Simulation summary

RbSiHSe$_3$ (space group C2/m, No. 12) by r2SCAN+rVV10 => field gradient Vzz (H) 0.29 ×10²¹ V/m², field gradient's asymmetry (H) 0.22, quadrupole coupling size (H) 0.020 MHz, highest NQR line (H) 0.016 MHz
Rb4K2Fe2O5 (space group C2/m) by r2SCAN+U => field gradient Vzz (K) -2.14 ×10²¹ V/m², field gradient's asymmetry (K) 0.55, quadrupole coupling size (K) 3.13 MHz, highest NQR line (K) 1.64 MHz, field gradient Vzz (Fe) 6.92 ×10²¹ V/m², field gradient's asymmetry (Fe) 0.62
TlPbBr$_3$ (space group R3c, No. 161) by r2SCAN+rVV10 => field gradient Vzz (Tl) 4.26 ×10²¹ V/m², field gradient's asymmetry (Tl) 0.00, field gradient Vzz (Pb) 2.67 ×10²¹ V/m², field gradient's asymmetry (Pb) 0.00, field gradient Vzz (Br) 14.8 ×10²¹ V/m², field gradient's asymmetry (Br) 0.18
BaZn$_2$GaSi (space group I4mm, No. 107) by DFT (r2SCAN) => field gradient Vzz (Ba) 4.88 ×10²¹ V/m², field gradient's asymmetry (Ba) 0.00, quadrupole coupling size (Ba) 27.9 MHz, highest NQR line (Ba) 13.9 MHz, field gradient Vzz (Zn) -3.26 ×10²¹ V/m², field gradient's asymmetry (Zn) 0.39
YSc$_2$MgC (space group P4/mmm, No. 123) by DFT (r2SCAN) => field gradient Vzz (Mg) -0.95 ×10²¹ V/m², field gradient's asymmetry (Mg) 0.00, quadrupole coupling size (Mg) 4.55 MHz, highest NQR line (Mg) 1.37 MHz, field gradient Vzz (C) 0.52 ×10²¹ V/m², field gradient's asymmetry (C) 0.00
Sr$_2$LaSnSe$_5$ (space group Cmc2$_1$, No. 36) by r2SCAN+rVV10 => field gradient Vzz (La) -3.61 ×10²¹ V/m², field gradient's asymmetry (La) 0.78, quadrupole coupling size (La) 18.0 MHz, highest NQR line (La) 3.60 MHz, field gradient Vzz (Sn) 15.1 ×10²¹ V/m², field gradient's asymmetry (Sn) 0.94
CaRh$_2$Zn$_2$ (space group P4/mbm, No. 127) by DFT (r2SCAN) => field gradient Vzz (Zn) -2.64 ×10²¹ V/m², field gradient's asymmetry (Zn) 0.99, quadrupole coupling size (Zn) 7.80 MHz, highest NQR line (Zn) 2.07 MHz
V$_2$Pd$_8$As (space group Immm, No. 71) by DFT (r2SCAN) => field gradient Vzz (V) -2.40 ×10²¹ V/m², field gradient's asymmetry (V) 0.37, quadrupole coupling size (V) 3.02 MHz, highest NQR line (V) 0.638 MHz, field gradient Vzz (As) 9.90 ×10²¹ V/m², field gradient's asymmetry (As) 0.70
Sc3AlN2 (space group P63/mmc) by DFT (r2SCAN) => field gradient Vzz (Al) -5.49 ×10²¹ V/m², field gradient's asymmetry (Al) 0.00, quadrupole coupling size (Al) 19.5 MHz, highest NQR line (Al) 5.84 MHz, field gradient Vzz (N) 0.42 ×10²¹ V/m², field gradient's asymmetry (N) 0.00
C$_5$H$_{10}$Cl$_2$CuN$_4$ (space group P-1, No. 2) by r2SCAN+rVV10 => field gradient Vzz (Cu) -12.8 ×10²¹ V/m², field gradient's asymmetry (Cu) 0.23, quadrupole coupling size (Cu) 68.0 MHz, highest NQR line (Cu) 34.3 MHz
Ca$_2$AgSbSe$_4$ (space group P2/m, No. 10) by r2SCAN+rVV10 => field gradient Vzz (Ag) 2.24 ×10²¹ V/m², field gradient's asymmetry (Ag) 0.01, field gradient Vzz (Sb) -8.26 ×10²¹ V/m², field gradient's asymmetry (Sb) 0.19, quadrupole coupling size (Sb) 108 MHz, highest NQR line (Sb) 32.3 MHz
Zr$_3$Cu$_4$Ga$_2$ (space group C2/m, No. 12) by DFT (r2SCAN) => field gradient Vzz (Ga) 6.80 ×10²¹ V/m², field gradient's asymmetry (Ga) 0.09, quadrupole coupling size (Ga) 28.1 MHz, highest NQR line (Ga) 14.1 MHz
Ca$_3$Ni$_2$Cu$_2$P$_4$ (space group P-3m1, No. 164) by DFT (r2SCAN) => field gradient Vzz (Ni) 4.15 ×10²¹ V/m², field gradient's asymmetry (Ni) 0.00, quadrupole coupling size (Ni) 16.3 MHz, highest NQR line (Ni) 8.13 MHz, field gradient Vzz (Cu) 10.2 ×10²¹ V/m², field gradient's asymmetry (Cu) 0.00
LaYRh6B4 (space group Pmmm) by DFT (r2SCAN) => field gradient Vzz (La) 36.3 ×10²¹ V/m², field gradient's asymmetry (La) 0.00, quadrupole coupling size (La) 181 MHz, highest NQR line (La) 38.7 MHz, field gradient Vzz (Y) 9.23 ×10²¹ V/m², field gradient's asymmetry (Y) 0.09
Tl$_3$I$_2$Cl (space group C2/c, No. 15) by r2SCAN+rVV10 => field gradient Vzz (I) 2.09 ×10²¹ V/m², field gradient's asymmetry (I) 0.68, quadrupole coupling size (I) 34.8 MHz, highest NQR line (I) 9.70 MHz, field gradient Vzz (Cl) -1.50 ×10²¹ V/m², field gradient's asymmetry (Cl) 0.38
Sr$_2$Zn$_3$Ge (space group Pmm2, No. 25) by DFT (r2SCAN) => field gradient Vzz (Ge) 4.47 ×10²¹ V/m², field gradient's asymmetry (Ge) 0.49, quadrupole coupling size (Ge) 21.2 MHz, highest NQR line (Ge) 3.46 MHz